- RhAuO$_2$ (space group No. 194): r²SCAN (remark: doubtful) hole effective mass (harmonic mean over directions) 4.176 m₀
- VBiBa$_2$N$_4$ (space group No. 99): PBEsol cell volume per atom 17.6 Å3/atom
- Sc3Fe2Au (space group P4/mmm): PET-OMat-S (machine-learned potential) elastic constant C$_{44}$ 35.37 GPa, polycrystalline Poisson's ratio ν (Hill average) 0.342, polycrystalline longitudinal elastic wave velocity v$_l$ 4.523 km s⁻¹, aggregate shear-wave velocity V$_S$ 2.216 km s⁻¹, Debye temperature from elastic wave velocities 290.2 K
- Al$_3$Cu$_3$Ir$_2$ (space group No. 156), +1.5% biaxial strain in the (0001) plane: r²SCAN a 4.226 angstrom, length of lattice vector c 7.572 angstrom, theoretical density 9.303 g/cc, nearest-neighbor distance averaged over all atoms 2.472 angstrom, shortest bond length from Ir to its first coordination sphere 2.440 angstrom, first-shell Ir bond distance (max.) 2.779 angstrom
- Pd$_3$Fe$_5$Mn$_2$ (space group No. 10): AM05+SOC (remark: doubtful) net magnetic moment μ 0.92 Bohr magnetons per atom
- Sr$_3$BaLiB$_3$N$_6$ (space group No. 166): r²SCAN cell volume per atom 15.3 Å3/atom
- NbTl$_2$O$_3$F (space group No. 107): DSH calculated smallest direct gap 4.413 eV
- Al$_2$PtNiCo$_3$Ti$_3$ (space group No. 8), -3.6% uniaxial strain along [010]: PBEsol net magnetic moment μ 0.10 Bohr magnetons per atom
- NaNbWO6 (space group P-421m): HSE06 a 4.738 angstrom, length of lattice vector c 9.972 angstrom, theoretical density 5.872 g/cc, nearest-neighbor distance averaged over all atoms 1.903 angstrom, shortest bond length from Nb to its first coordination sphere 1.887 angstrom, first-shell Nb bond distance (max.) 2.057 angstrom
- Ni$_3$Pd$_4$Co$_2$ (space group No. 12): PBEsol net magnetic moment μ 0.77 Bohr magnetons per atom
- Cu$_2$Y$_3$GdO$_8$ (space group No. 38), -2% uniaxial strain along [010]: r²SCAN net magnetic moment μ 0.50 Bohr magnetons per atom
- Pd$_7$Zr (space group No. 225), at 3 GPa: PBEsol polycrystalline Poisson's ratio ν (Hill average) 0.347, polycrystalline longitudinal elastic wave velocity v$_l$ 5.167 km s⁻¹, aggregate shear-wave velocity V$_S$ 2.501 km s⁻¹, Debye temperature from elastic wave velocities 340.0 K
- ZnGeP2 (space group Pmm2): r²SCAN 50th-percentile optical transition energy 4.478 eV, total energy with respect to the I$\bar{4}$2d-ordered phase 28.33 meV/atom
- Y$_2$SrSe$_4$ (space group No. 10): PET-OMAD-S (machine-learned potential) bulk elastic modulus 41 GPa
- Ni$_6$FeV$_6$ (space group No. 166): PBE ΔH$_f$ -0.12 eV per atom
- Zn$_4$HgCdS$_6$ (space group No. 156): HSE06 (remark: doubtful: it includes the strain energy of another functional's geometry) ΔH$_f$ -0.76 eV per atom
- ordered Al$_{0.6}$In$_{0.4}$P$_{0.4}$Sb$_{0.6}$ (space group No. 8): optB88-vdW calculated smallest direct gap 0.823 eV
- ordered CoSbSe$_{0.25}$S$_{0.75}$ (space group No. 146): PBEsol (remark: doubtful) hole effective mass (harmonic mean over directions) 0.451 m₀
- TiBa$_2$GeO$_6$ (space group No. 123): SevenNet-0 (machine-learned potential) elastic constant C$_{44}$ 116.9 GPa, polycrystalline Poisson's ratio ν (Hill average) 0.240, polycrystalline longitudinal elastic wave velocity v$_l$ 6.664 km s⁻¹, aggregate shear-wave velocity V$_S$ 3.896 km s⁻¹, Debye temperature from elastic wave velocities 549.1 K
- Zn$_2$Rh$_4$HfSi (space group No. 123): r²SCAN elastic constant C$_{33}$ 276.3 GPa, elastic constant C$_{44}$ 96.34 GPa, polycrystalline Poisson's ratio ν (Hill average) 0.323, polycrystalline longitudinal elastic wave velocity v$_l$ 5.439 km s⁻¹, aggregate shear-wave velocity V$_S$ 2.779 km s⁻¹, Debye temperature from elastic wave velocities 385.4 K
- ZrAs$_2$O$_6$F$_2$ (space group No. 164), -2.4% uniaxial strain along [0001]: SevenNet-0+D3(BJ) (machine-learned potential) ΔE vs. the undeformed cell 0.513 meV/atom, uniaxial tensile stress (negative in compression) -0.386 GPa
- Cd4MgHgSe4Te2 (space group Pmm2), at 4.5 GPa: HSE06 first-shell Cd bond distance (max.) 2.741 angstrom, relative change in volume ΔV/V$_0$ -7.838 %
- CdAl4SbAs3Se (space group Pm), +2.25% biaxial strain in the (100) plane, other dimensions held: PBEsol average electron effective mass 0.08 m₀
- Ag$_3$SiTe$_4$ (space group No. 121): r²SCAN electronic density of states near the Fermi level (within about 0.2 eV) 0.595 states/eV per atom